{"formula": "monoclinic cerium(III) vanadium(III) oxide (CeVO3)", "sg": "P2_1/c", "xc": "r2SCAN+U", "square root of the per-axis mean-square displacement (MSD) of Ce at 298 K [Å]": 0.070, "square root of the per-axis mean-square displacement (MSD) of V at 298 K [Å]": 0.057, "square root of the per-axis mean-square displacement (MSD) of O at 298 K [Å]": 0.079}
{"formula": "CsRb3Mg2Pb2", "sg": "Pm", "xc": "r2SCAN", "square root of the per-axis mean-square displacement (MSD) of Cs at 298 K [Å]": 0.213, "square root of the per-axis mean-square displacement (MSD) of Rb at 298 K [Å]": 0.226, "square root of the per-axis mean-square displacement (MSD) of Mg at 298 K [Å]": 0.188, "square root of the per-axis mean-square displacement (MSD) of Pb at 298 K [Å]": 0.191}
{"formula": "tetragonal copper chromium sulfide Cu2CrS4", "sg": "I-42m", "xc": "r2SCAN+rVV10", "square root of the per-axis mean-square displacement (MSD) of Cu at 298 K [Å]": 0.120, "square root of the per-axis mean-square displacement (MSD) of Cr at 298 K [Å]": 0.089, "square root of the per-axis mean-square displacement (MSD) of S at 298 K [Å]": 0.113}
{"formula": "cubic CeMgNi4 intermetallic", "sg": "F-43m", "xc": "r2SCAN", "square root of the per-axis mean-square displacement (MSD) of Ce at 298 K [Å]": 0.080, "square root of the per-axis mean-square displacement (MSD) of Mg at 298 K [Å]": 0.097, "square root of the per-axis mean-square displacement (MSD) of Ni at 298 K [Å]": 0.082}
{"formula": "orthorhombic lithium dihydrogen phosphite (LiH2PO3)", "sg": "Pna2_1", "xc": "r2SCAN", "square root of the per-axis mean-square displacement (MSD) of Li at 298 K [Å]": 0.134, "square root of the per-axis mean-square displacement (MSD) of H at 298 K [Å]": 0.181, "square root of the per-axis mean-square displacement (MSD) of P at 298 K [Å]": 0.116, "square root of the per-axis mean-square displacement (MSD) of O at 298 K [Å]": 0.139}
{"formula": "BaPb2BrF5", "sg": "P4/nmm", "xc": "r2SCAN", "square root of the per-axis mean-square displacement (MSD) of Ba at 298 K [Å]": 0.113, "square root of the per-axis mean-square displacement (MSD) of Pb at 298 K [Å]": 0.107, "square root of the per-axis mean-square displacement (MSD) of Br at 298 K [Å]": 0.155, "square root of the per-axis mean-square displacement (MSD) of F at 298 K [Å]": 0.131}
{"formula": "monoclinic erbium silver tungsten oxide ErAgW2O8", "sg": "C2/m", "xc": "r2SCAN", "square root of the per-axis mean-square displacement (MSD) of Ag at 298 K [Å]": 0.155, "square root of the per-axis mean-square displacement (MSD) of Er at 298 K [Å]": 0.070, "square root of the per-axis mean-square displacement (MSD) of W at 298 K [Å]": 0.065, "square root of the per-axis mean-square displacement (MSD) of O at 298 K [Å]": 0.087}
{"formula": "monoclinic calcium iron nitride Ca2FeN2", "sg": "C2/m", "xc": "r2SCAN", "square root of the per-axis mean-square displacement (MSD) of Ca at 298 K [Å]": 0.082, "square root of the per-axis mean-square displacement (MSD) of Fe at 298 K [Å]": 0.076, "square root of the per-axis mean-square displacement (MSD) of N at 298 K [Å]": 0.084}
{"formula": "L21 Co2TiSn", "xc": "r2SCAN", "square root of the per-axis mean-square displacement (MSD) of Co at 298 K [Å]": 0.069, "square root of the per-axis mean-square displacement (MSD) of Ti at 298 K [Å]": 0.063, "square root of the per-axis mean-square displacement (MSD) of Sn at 298 K [Å]": 0.062}
{"formula": "rhombohedral BaCo2(PO4)2", "sg": "R-3", "xc": "r2SCAN+U", "square root of the per-axis mean-square displacement (MSD) of Ba at 298 K [Å]": 0.096, "square root of the per-axis mean-square displacement (MSD) of Co at 298 K [Å]": 0.077, "square root of the per-axis mean-square displacement (MSD) of P at 298 K [Å]": 0.067, "square root of the per-axis mean-square displacement (MSD) of O at 298 K [Å]": 0.087}
{"formula": "trigonal Mo2TeSe3", "sg": "P3m1", "xc": "r2SCAN+rVV10", "square root of the per-axis mean-square displacement (MSD) of Mo at 298 K [Å]": 0.069, "square root of the per-axis mean-square displacement (MSD) of Te at 298 K [Å]": 0.075, "square root of the per-axis mean-square displacement (MSD) of Se at 298 K [Å]": 0.077}
{"formula": "rhombohedral manganese hexafluorozirconate (MnZrF6)", "sg": "R-3", "xc": "r2SCAN+U", "square root of the per-axis mean-square displacement (MSD) of Mn at 298 K [Å]": 0.102, "square root of the per-axis mean-square displacement (MSD) of Zr at 298 K [Å]": 0.096, "square root of the per-axis mean-square displacement (MSD) of F at 298 K [Å]": 0.157}
{"formula": "hexagonal cesium iridium hydride Cs3Ir2H9", "sg": "P6_3/mmc", "xc": "r2SCAN", "square root of the per-axis mean-square displacement (MSD) of Cs at 298 K [Å]": 0.168, "square root of the per-axis mean-square displacement (MSD) of Ir at 298 K [Å]": 0.136, "square root of the per-axis mean-square displacement (MSD) of H at 298 K [Å]": 0.203}
{"formula": "orthorhombic potassium vanadium arsenide K2VAs2", "sg": "Ibam", "xc": "r2SCAN+rVV10", "square root of the per-axis mean-square displacement (MSD) of K at 298 K [Å]": 0.154, "square root of the per-axis mean-square displacement (MSD) of V at 298 K [Å]": 0.109, "square root of the per-axis mean-square displacement (MSD) of As at 298 K [Å]": 0.133}
{"formula": "cubic strontium bismuth nitride Sr3BiN", "sg": "Pm-3m", "xc": "r2SCAN+rVV10", "square root of the per-axis mean-square displacement (MSD) of Sr at 298 K [Å]": 0.108, "square root of the per-axis mean-square displacement (MSD) of Bi at 298 K [Å]": 0.098, "square root of the per-axis mean-square displacement (MSD) of N at 298 K [Å]": 0.088}
{"formula": "tetragonal lutetium copper silicide LuCu2Si2", "sg": "I4/mmm", "xc": "r2SCAN", "square root of the per-axis mean-square displacement (MSD) of Lu at 298 K [Å]": 0.073, "square root of the per-axis mean-square displacement (MSD) of Cu at 298 K [Å]": 0.081, "square root of the per-axis mean-square displacement (MSD) of Si at 298 K [Å]": 0.072}
{"formula": "tetragonal copper magnesium tin telluride Cu2MgSnTe4", "sg": "P-42m", "xc": "r2SCAN+rVV10", "square root of the per-axis mean-square displacement (MSD) of Cu at 298 K [Å]": 0.140, "square root of the per-axis mean-square displacement (MSD) of Mg at 298 K [Å]": 0.132, "square root of the per-axis mean-square displacement (MSD) of Sn at 298 K [Å]": 0.113, "square root of the per-axis mean-square displacement (MSD) of Te at 298 K [Å]": 0.116}
{"formula": "monoclinic K2NaBP2", "sg": "C2/m", "xc": "r2SCAN+rVV10", "square root of the per-axis mean-square displacement (MSD) of K at 298 K [Å]": 0.168, "square root of the per-axis mean-square displacement (MSD) of Na at 298 K [Å]": 0.164, "square root of the per-axis mean-square displacement (MSD) of B at 298 K [Å]": 0.133, "square root of the per-axis mean-square displacement (MSD) of P at 298 K [Å]": 0.152}
{"formula": "ZrAuIn", "sg": "F-43m", "xc": "r2SCAN", "square root of the per-axis mean-square displacement (MSD) of Zr at 298 K [Å]": 0.069, "square root of the per-axis mean-square displacement (MSD) of Au at 298 K [Å]": 0.072, "square root of the per-axis mean-square displacement (MSD) of In at 298 K [Å]": 0.076}
{"formula": "MnP-type rhodium monosilicide", "xc": "r2SCAN", "square root of the per-axis mean-square displacement (MSD) of Rh at 298 K [Å]": 0.063, "square root of the per-axis mean-square displacement (MSD) of Si at 298 K [Å]": 0.066}
{"formula": "orthorhombic calcium selenate (CaSeO4)", "sg": "Cmce", "xc": "r2SCAN", "square root of the per-axis mean-square displacement (MSD) of Ca at 298 K [Å]": 0.089, "square root of the per-axis mean-square displacement (MSD) of Se at 298 K [Å]": 0.078, "square root of the per-axis mean-square displacement (MSD) of O at 298 K [Å]": 0.111}
{"formula": "monoclinic NaY(PO4)F", "sg": "C2/m", "xc": "r2SCAN", "square root of the per-axis mean-square displacement (MSD) of Na at 298 K [Å]": 0.149, "square root of the per-axis mean-square displacement (MSD) of Y at 298 K [Å]": 0.066, "square root of the per-axis mean-square displacement (MSD) of P at 298 K [Å]": 0.065, "square root of the per-axis mean-square displacement (MSD) of O at 298 K [Å]": 0.098, "square root of the per-axis mean-square displacement (MSD) of F at 298 K [Å]": 0.103}
{"formula": "cubic Cr4GeS8", "sg": "F-43m", "xc": "r2SCAN", "square root of the per-axis mean-square displacement (MSD) of Cr at 298 K [Å]": 0.081, "square root of the per-axis mean-square displacement (MSD) of Ge at 298 K [Å]": 0.076, "square root of the per-axis mean-square displacement (MSD) of S at 298 K [Å]": 0.083}
{"formula": "Al2GeO4F2", "sg": "Pnma", "xc": "r2SCAN", "square root of the per-axis mean-square displacement (MSD) of Al at 298 K [Å]": 0.059, "square root of the per-axis mean-square displacement (MSD) of Ge at 298 K [Å]": 0.052, "square root of the per-axis mean-square displacement (MSD) of O at 298 K [Å]": 0.067, "square root of the per-axis mean-square displacement (MSD) of F at 298 K [Å]": 0.081}